Computed values

We ran r2SCAN+U on MgHfV2O6 in P1 and found that its modulus of elasticity in shear is 87.9 GPa, its Young's modulus of elasticity is 229 GPa, its Poisson ratio is 0.30, its ρ_calc is 6.18 g/cm³, its bulk modulus of elasticity is 190 GPa and its universal anisotropy index A^U is 0.07.

We ran r²SCAN on La2Ir3AgGe4 in P-4m2 and found that its modulus of elasticity in shear is 38.3 GPa, its Young's modulus of elasticity is 105 GPa, its Poisson ratio is 0.38, its ρ_calc is 10.8 g/cm³, its bulk modulus of elasticity is 140 GPa and its universal anisotropy index A^U is 1.8.

We ran r²SCAN on CaTi2Pd9 in P4/mmm and found that its modulus of elasticity in shear is 65.4 GPa, its Young's modulus of elasticity is 172 GPa, its Poisson ratio is 0.31, its ρ_calc is 9.76 g/cm³, its bulk modulus of elasticity is 155 GPa and its universal anisotropy index A^U is 0.61.

When CeNiC2 in Amm2 is calculated with r²SCAN, the modulus of elasticity in shear is 85.6 GPa, the Young's modulus of elasticity is 213 GPa, the Poisson ratio is 0.25, the ρ_calc is 7.02 g/cm³, the bulk modulus of elasticity is 136 GPa and the universal anisotropy index A^U is 0.32.

When Sb4Se3 in R-3m is calculated with r2SCAN+rVV10, the modulus of elasticity in shear is 21.3 GPa, the Young's modulus of elasticity is 53.5 GPa, the Poisson ratio is 0.25, the ρ_calc is 6.04 g/cm³, the bulk modulus of elasticity is 30.9 GPa and the universal anisotropy index A^U is 2.8.

When La4Ag2InGa in R-3m is calculated with r²SCAN, the modulus of elasticity in shear is 14.6 GPa, the Young's modulus of elasticity is 40.1 GPa, the Poisson ratio is 0.37, the ρ_calc is 6.94 g/cm³, the bulk modulus of elasticity is 52.2 GPa and the universal anisotropy index A^U is 0.74.

When Sr2Pd3Zn6 in P-62m is calculated with r²SCAN, the modulus of elasticity in shear is 21.1 GPa, the Young's modulus of elasticity is 56.8 GPa, the Poisson ratio is 0.35, the ρ_calc is 6.83 g/cm³, the bulk modulus of elasticity is 61.8 GPa and the universal anisotropy index A^U is 0.03.

When NaCuC2 in P4/mmm is calculated with r²SCAN, the modulus of elasticity in shear is 23.2 GPa, the Young's modulus of elasticity is 59.9 GPa, the Poisson ratio is 0.29, the ρ_calc is 2.69 g/cm³, the bulk modulus of elasticity is 28.8 GPa and the universal anisotropy index A^U is 25.

When ScMoGa in Imma is calculated with r²SCAN, the modulus of elasticity in shear is 71.1 GPa, the Young's modulus of elasticity is 182 GPa, the Poisson ratio is 0.28, the ρ_calc is 6.63 g/cm³, the bulk modulus of elasticity is 136 GPa and the universal anisotropy index A^U is 0.29.

We ran r2SCAN+rVV10 on RbHoS2 in R-3m and found that its modulus of elasticity in shear is 31.4 GPa, its Young's modulus of elasticity is 78.0 GPa, its Poisson ratio is 0.24, its ρ_calc is 4.92 g/cm³, its bulk modulus of elasticity is 50.2 GPa and its universal anisotropy index A^U is 0.60.

When distorted inverse spinel LiCuVO4 is calculated with r²SCAN, the modulus of elasticity in shear is 52.2 GPa, the Young's modulus of elasticity is 134 GPa, the Poisson ratio is 0.28, the ρ_calc is 4.34 g/cm³, the bulk modulus of elasticity is 91.2 GPa and the universal anisotropy index A^U is 1.1.

When BaRhIrGa2 in I-4m2 is calculated with r²SCAN, the modulus of elasticity in shear is 41.7 GPa, the Young's modulus of elasticity is 102 GPa, the Poisson ratio is 0.23, the ρ_calc is 9.19 g/cm³, the bulk modulus of elasticity is 54.3 GPa and the universal anisotropy index A^U is 0.94.

We ran r²SCAN on Ba6Au3O in Cmc21 and found that its modulus of elasticity in shear is 8.5 GPa, its Young's modulus of elasticity is 22.6 GPa, its Poisson ratio is 0.33, its ρ_calc is 6.01 g/cm³, its bulk modulus of elasticity is 22.7 GPa and its universal anisotropy index A^U is 0.54.

We ran r²SCAN on YPd7Si2 in I4/mmm and found that its modulus of elasticity in shear is 51.7 GPa, its Young's modulus of elasticity is 140 GPa, its Poisson ratio is 0.35, its ρ_calc is 9.21 g/cm³, its bulk modulus of elasticity is 158 GPa and its universal anisotropy index A^U is 0.88.

We ran r²SCAN on MgHfAgAu in F-43m and found that its modulus of elasticity in shear is 40.3 GPa, its Young's modulus of elasticity is 109 GPa, its Poisson ratio is 0.35, its ρ_calc is 11.5 g/cm³, its bulk modulus of elasticity is 121 GPa and its universal anisotropy index A^U is 1.9.

When Y3AuAl3 in C2/m is calculated with r²SCAN, the modulus of elasticity in shear is 43.4 GPa, the Young's modulus of elasticity is 110 GPa, the Poisson ratio is 0.26, the ρ_calc is 5.51 g/cm³, the bulk modulus of elasticity is 77.3 GPa and the universal anisotropy index A^U is 0.19.

We ran r²SCAN on HfZr3Al8 in P3m1 and found that its modulus of elasticity in shear is 100 GPa, its Young's modulus of elasticity is 236 GPa, its Poisson ratio is 0.18, its ρ_calc is 5.30 g/cm³, its bulk modulus of elasticity is 124 GPa and its universal anisotropy index A^U is 0.02.

When Au2ZnSn2 in P21/m is calculated with r²SCAN, the modulus of elasticity in shear is 18.4 GPa, the Young's modulus of elasticity is 51.0 GPa, the Poisson ratio is 0.39, the ρ_calc is 11 g/cm³, the bulk modulus of elasticity is 73.3 GPa and the universal anisotropy index A^U is 1.2.

We ran r2SCAN+U on Ba2CaCuCr2F14 in C2/c and found that its modulus of elasticity in shear is 30.2 GPa, its Young's modulus of elasticity is 77.8 GPa, its Poisson ratio is 0.29, its ρ_calc is 4.60 g/cm³, its bulk modulus of elasticity is 60.8 GPa and its universal anisotropy index A^U is 0.16.

We ran r2SCAN+rVV10 on MgMnIn4Se8 in R3m and found that its modulus of elasticity in shear is 20.4 GPa, its Young's modulus of elasticity is 55.2 GPa, its Poisson ratio is 0.35, its ρ_calc is 5.44 g/cm³, its bulk modulus of elasticity is 61.9 GPa and its universal anisotropy index A^U is 2.0.

When C3H4N4 in P-1 is calculated with r2SCAN+rVV10, the modulus of elasticity in shear is 8.5 GPa, the Young's modulus of elasticity is 22.0 GPa, the Poisson ratio is 0.29, the ρ_calc is 1.60 g/cm³, the bulk modulus of elasticity is 15.2 GPa and the universal anisotropy index A^U is 9.7.

We ran r2SCAN+U on MnPtIrO6 in P-31c and found that its modulus of elasticity in shear is 57.0 GPa, its Young's modulus of elasticity is 145 GPa, its Poisson ratio is 0.27, its ρ_calc is 8.99 g/cm³, its bulk modulus of elasticity is 97.0 GPa and its universal anisotropy index A^U is 1.4.

We ran r²SCAN on Sc3Pd2Pt in P4/mmm and found that its modulus of elasticity in shear is 42.4 GPa, its Young's modulus of elasticity is 115 GPa, its Poisson ratio is 0.35, its ρ_calc is 8.43 g/cm³, its bulk modulus of elasticity is 131 GPa and its universal anisotropy index A^U is 0.11.

When Ba2CdS3 in Pnma is calculated with r2SCAN+rVV10, the modulus of elasticity in shear is 26.1 GPa, the Young's modulus of elasticity is 66.1 GPa, the Poisson ratio is 0.27, the ρ_calc is 4.80 g/cm³, the bulk modulus of elasticity is 47.3 GPa and the universal anisotropy index A^U is 0.13.